Calculated properties

Task: estimate the LDA result for hexagonal Mg2Ni (P6222) (-3% uniaxial strain along [0001], other dimensions held).
Answer: DOS within ~0.4 eV of EF 0.428 states/eV per atom, elastic strain energy 7.116 meV per atom and σ (uniaxial, tension positive) -4.806 GPa

Task: estimate the r2SCAN+rVV10 result for rhombohedral MoS8Sn3 (R-3m, No. 166) (biaxially strained by +2.4% in the (0001) plane).
Answer: DOS within ~0.4 eV of EF 0.451 states/eV per atom

Task: estimate the LAK result for Pb3VN3 (Cmcm).
Answer: DOS within ~0.4 eV of EF 0.250 states/eV per atom

Q: What does PBE+D3(BJ) give for hexagonal As3B2Sb (P-6m2, No. 187)?
A: The DOS within ~0.4 eV of EF is 0.177 states/eV per atom.

Q: What does optB88-vdW give for trigonal NbS7SeW3 (P3m1, No. 156) (biaxially strained by -1% in the (0001) plane)?
A: The DOS within ~0.4 eV of EF is 0.194 states/eV per atom.

Task: estimate the GFN1-xTB (tight binding) result for monoclinic MoS8SnTi2 (C2/m, No. 12) (shear strain of +3.6% between the [010] and [100] directions).
Answer: DOS within ~0.4 eV of EF 0.608 states/eV per atom, elastic strain energy 2.104 meV per atom and shear stress 0.990 GPa

Task: estimate the PBEsol result for orthorhombic SiV (Amm2, No. 38).
Answer: DOS within ~0.4 eV of EF 0.636 states/eV per atom

Task: estimate the LDA result for monoclinic Mo3S6Te2V (Pm, No. 6) (ε_[100] = +0.8%, uniaxial).
Answer: DOS within ~0.4 eV of EF 0.386 states/eV per atom, elastic strain energy 0.770 meV per atom and σ (uniaxial, tension positive) 1.315 GPa

Q: What does PBE give for Co2Ni3Si10 (C2/m) (-2% biaxial strain in the (001) plane)?
A: The DOS within ~0.4 eV of EF is 0.176 states/eV per atom, the elastic strain energy is 9.155 meV per atom and the mean biaxial stress (tension positive) is -5.705 GPa.

Q: What does PBE+D3 give for orthorhombic Bi (Fmmm, No. 69)?
A: The DOS within ~0.4 eV of EF is 0.577 states/eV per atom and the highest zone-center phonon frequency of the computed cell is 91.95 cm^-1.

Q: What does LDA give for trigonal Al5AsInN5 (P3m1, No. 156)?
A: The DOS within ~0.4 eV of EF is 0.127 states/eV per atom.

Task: estimate the PBE result for orthorhombic O3RuSr (ε_[001] = -1%, uniaxial).
Answer: DOS within ~0.4 eV of EF 0.831 states/eV per atom

Q: What does WC give for monoclinic Pd7Se2 (P21/c, No. 14)?
A: The DOS within ~0.4 eV of EF is 0.556 states/eV per atom.

Task: estimate the PBE+D3(BJ) result for trigonal Hf2Pt2SSe7 (P3m1, No. 156).
Answer: DOS within ~0.4 eV of EF 0.154 states/eV per atom

Task: estimate the PBEsol result for orthorhombic AlBi3Fe2O9 (Cmmm, No. 65).
Answer: DOS within ~0.4 eV of EF 0.357 states/eV per atom, near-EF spin polarization -56.49 % and maximum local spin moment 2.631 μ_B

Task: estimate the PBEsol result for orthorhombic Ag2GePbS4 (Ama2, No. 40).
Answer: DOS within ~0.4 eV of EF 0.135 states/eV per atom and energy per atom referenced to the I-4 atomic arrangement 65.21 meV per atom